r2SCAN+D3(BJ) gives C18H10Te2 in P2_1/c, no. 14 (remark: without LO-TO splitting) a top optical phonon of 3203 cm-1.

PET-OMat-S (machine-learned potential) gives Zr3PdNi3P4 in Pm (remark: without LO-TO splitting) a top optical phonon of 380 cm-1.

LDA predicts that a sheet of As5P (remark: without LO-TO splitting) has a top optical phonon of 365 cm-1.

PET-MAD-S 1.6+D3(BJ) (machine-learned potential) predicts that Ge3Si3N8 in R3 (remark: without LO-TO splitting) has a top optical phonon of 927 cm-1.

MACE-MPA-0 (machine-learned potential) gives Al3SiCP2N in Pm (remark: without LO-TO splitting) a top optical phonon of 604 cm-1.

HSE06 gives ScPd5As in P4/mmm, no. 123 (remark: without LO-TO splitting) a top optical phonon of 242 cm-1.

HSE06+D3(BJ) gives C22H14N2 in P2_1/c, no. 14 (pressurized to 1 GPa) (remark: without LO-TO splitting) a top optical phonon of 3608 cm-1.

MACE-MPA-0 (machine-learned potential) predicts that IrPt3Cu2Al3 in Pmm2 (remark: without LO-TO splitting) has a top optical phonon of 376 cm-1.